First-principles data

| crystal | symmetry | method | remark | result |
|---|---|---|---|---|
| BiSn4Te2Se | P2/m, no. 10 | r2SCAN+rVV10 | - | density of states at the Fermi energy 0.40 per eV per atom |
| Ir3Te2Se4 | C2/m, no. 12 | DFT (r2SCAN) | - | Vzz(Te) 24.4 ×10²¹ V/m²; electric field gradient asymmetry η at the tellurium nucleus 0.22 |
| MgAl4S7 | Pmn2_1, no. 31 | DFT (r2SCAN) | - | bulk modulus divided by modulus of rigidity 1.37; vl 5.08 km/s; shear wave velocity 3.09 km/s; average sound velocity 3.41 km/s; θD 353 K; theoretical minimum κL 0.76 W m⁻¹ K⁻¹ |
| PbV2(P2O7)2 | P-1, no. 2 | r2SCAN+U | - | depth of the other spin channel's band edge below the valence band maximum 1.87 eV; energy of the other spin channel's band edge above the conduction band minimum 0.99 eV |
| Li2Ti2RhIrGa2 | P-4m2, no. 115 | DFT (r2SCAN) | - | density of states at the Fermi energy 0.66 per eV per atom |
| CdMnIn4Se8 | P-4, no. 81 | r2SCAN+rVV10 | - | electron density-of-states effective mass 0.17 m₀; electron effective density of states (Nc) at room temperature 1.8e+18 cm⁻³; energy of the next same-spin conduction band above the lowest conduction band 0.81 eV; effective mass (holes) 2.1 m₀; density of states effective mass of holes 3.0 m₀; Nv at room temperature 1.3e+20 cm⁻³ |
| NbPd12In3 | P4/mmm, no. 123 | DFT (r2SCAN) | - | avg. Bader vol. (Nb) 12.6 Å3; avg. Bader vol. (Pd) 16.3 Å3; avg. Bader vol. (In) 14.7 Å3 |
| Ag6SnF12 | R-3, no. 148 | DFT (r2SCAN) | - | electron occupation of the 4d subshell per silver atom 9.7; normalized first moment of the occupied Ag 4d projected density of states about EF -1.70 eV; electron occupation of the 5s subshell per tin atom 0.5; normalized first moment of the occupied Sn 5s projected density of states about EF -8.33 eV; electron occupation of the 5p subshell per tin atom 0.7; normalized first moment of the occupied Sn 5p projected density of states about EF -5.97 eV |
| C11H9BrN2O2 | P-1, no. 2 | r2SCAN+rVV10 | - | energy above the convex hull 278 meV per atom; energy of cohesion 5.06 eV/atom; density 1.79 g/cc |
| TiRhCuSn | F-43m, no. 216 | DFT (r2SCAN) | elastically unstable | second-order elastic constant C11 167 GPa; second-order elastic constant C12 172 GPa; second-order elastic constant C44 72.8 GPa |
| Y2Ru3Zn | R-3m | DFT (r2SCAN) | - | net magnetization 0.3 μB per atom |
| ScMgAg | Pnma | DFT (r2SCAN) | - | absolute value of eQV_zz/h at the magnesium nucleus 4.90 MHz; highest Mg NQR frequency 1.41 MHz; Vzz(Ag) 8.50 ×10²¹ V/m²; electric field gradient asymmetry η at the silver nucleus 0.90 |